Computed values

HSE gives the Li$_\text{Cd}$ defect in CdZn$_{2}$S$_{3}$ (Cc) a transition level above valence band (+1/-1) of 0.33 eV and a transition level below conduction band (+1/-1) of 2.49 eV. r2SCAN with HSE06 band edges gives the V$_\text{P}$ defect in In$_{3}$GaP$_{4}$ (P$\bar{4}$3m) (remark: further charges may be stable) a zero phonon line (hole capture at charge -1) of 1.06 eV, a relaxation energy (hole capture at charge -1) of 0.51 eV, a mean phonon energy (hole capture at charge -1) of 13 meV, a lower bound on the Huang Rhys factor (hole capture at charge -1) of 38.9, a classical barrier to nonradiative capture (hole capture at charge -1) of 0.15 eV and an emission peak if radiative (hole capture at charge -1) of 0.55 eV. r²SCAN gives the V$_\text{As}^{0}$ defect in Ga$_{4}$As$_{3}$P (P$\bar{4}$3m) (As-rich) a unrelaxed formation energy of 4.28 eV. r2SCAN with HSE06 band edges gives the N$_\text{S}$ defect in Cu$_{2}$CdSnSe$_{2}$S$_{2}$ (C2) a unpaired electrons (charge 0) of 1 and a unpaired electrons (charge -1) of 0.00. HSE gives the (W$_\text{In}$–H$_\text{i}$) defect complex in InGaZnO$_{4}$ (P2/m) (an ordered alloy) (remark: W_In–H_i(+4) may not be converged) a transition level above valence band (+4/+3) of 1.74 eV and a transition level below conduction band (+4/+3) of 1.24 eV. r2SCAN with HSE06 band edges predicts that the N$_\text{O}$ defect in high-temperature clinoenstatite (MgSiO$_{3}$) (C2/c) (site 8f at 0.15 0.47 0.88) has an emission width at 300 K (electron capture at charge 0) of 0.85 eV. r²SCAN predicts that the (0001) surface of KYO2 (R-3m) (ending in half a plane of K over O, from the bulk band edges) (remark: The ionisation energy lies outside the usual range, so it may be wrong) has an ionization energy of 1.58 eV. r2SCAN+rVV10 with HSE06 band edges gives the Cl$_\text{S}$ defect in TiS$_{2}$ (R$\bar{3}$m) (in the growth that favours it most) a formation energy with Fermi level in mid gap of 0.13 eV.